1. C14 ScFe2 (P63/mmc), -3% biaxial strain in the (10-10) plane: DFT (PBEsol) computed Eg 0.0 eV
2. body-centered cubic K, at a pressure of 3 GPa: AM05 mean density of states in a window of roughly ±0.2 eV centred on EF 0.679 states/eV per atom, average Fermi velocity 8.008 10⁵ m/s, ħω_p (directional average) 4.716 eV, direction-averaged ρλ 17.35 10⁻¹⁶ Ω m² [measured: K (bcc, Im-3m) at ambient pressure: plasma energy 3.72 eV (optical)]
3. TiC2 (P6/mmm, no. 191), in the TiB2 lattice: DFT (PBE) computed Eg 0.0 eV
4. GaBN2 (R3m), at 20 GPa: r2SCAN meta-GGA me* 0.43 m_0
5. GaIn3P4 (P-43m, no. 215), in the In3GaAs4 lattice: DFT (PBE) (remark: doubtful) Voigt–Reuss–Hill shear modulus 26.22 GPa, VRH Young's modulus 62.62 GPa, C11 60.25 GPa, C12 21.09 GPa, C44 31.88 GPa, isotropic Poisson ratio (VRH) 0.194
6. SnTiCa2O6 (P4/mmm, no. 123): DFT (PBE) V/N 13 Å^3/atom
7. GeSiO4 (P321, no. 150), +2% biaxial strain parallel to (0001), zero out-of-plane strain: r2SCAN meta-GGA (remark: doubtful) reciprocal of the direction-averaged inverse hole effective mass 2.359 m_0
8. rock-salt BaS (Fm-3m, no. 225): PBEsol0 computed Eg 3.9 eV [measured: band gap 3.81 eV (NaCl structure, 2 K, indirect, X-Gamma)]
9. WNbS3Se (P3m1): DFT (PBE) mean density of states in a window of roughly ±0.2 eV centred on EF 0.450 states/eV per atom
10. InZn2Sc3O8 (Cm, no. 8), under biaxial strain of +1.5% in the (010) plane: DFT (PBE) reciprocal of the direction-averaged inverse hole effective mass 1.260 m_0, strain energy 3.410 meV per atom, average in-plane normal stress (+ tensile, − compressive) 3.036 GPa
11. Ba2RuTaO6 (P4/mmm), +2% biaxial strain in the (001) plane: DFT (PBE) V/N 14 Å^3/atom
12. L21 TiRh2Mn: DFT (PBEsol) lattice constant a 6.062 Å, density 9.203 g/cm^3, average distance from each atom to its closest neighbor 2.625 Å
13. wurtzite CdS: Stillinger-Weber (force field) Voigt–Reuss–Hill shear modulus 41.72 GPa, VRH Young's modulus 102.0 GPa, C11 118.8 GPa, C12 34.38 GPa, C13 30.01 GPa, C33 123.2 GPa [measured: shear modulus 15 GPa, Young's modulus 42 GPa, C11 85.65 GPa (hexagonal, single crystal, 298 K), C12 52.08 GPa (hexagonal, single crystal, 298 K), C13 46.3 GPa (wurtzite), C33 93.8 GPa (hexagonal, single crystal, constant electric field)]
14. Sn4S5Se3 (R3m), -1.5% uniaxial strain along [1-100]: PET-OMAD-S (machine-learned potential) strain energy 1.125 meV per atom, tension-positive uniaxial stress -1.026 GPa
15. SnSiC2 (R3m): DFT (PBEsol) V/N 13 Å^3/atom
16. ReO3-type FeF3 (Pm-3m, no. 221), +1.6% biaxial strain parallel to (001), zero out-of-plane strain: DFT-LDA highest spin moment of any atom 4.267 μB, strain energy 3.351 meV per atom, average in-plane normal stress (+ tensile, − compressive) 3.084 GPa [measured: unstrained FeF3 (pyrochlore, Fd-3m): ordered moment 3.32 μB (for Fe, neutron diffraction)]